DFT results

## the aqueous cleavage of the Ge-H bond of GeH(SiH3)2-H (a cluster model of SiGe) by NH2O⁻, 3 further explicit waters, etchant at 1 mol/L, direct path with no adduct
ωB97M-V/SMD//B3LYP-D4 results
remark: this method missed its lab check
electronic energy of the reactant complex relative to the separated reactants: -26.5 kJ/mol
electronic energy of the transition state relative to the separated reactants (Ge-O forms, Ge-H breaks and 2 H transfers): 79.0 kJ/mol
electronic energy of the product complex relative to the separated reactants: -8.5 kJ/mol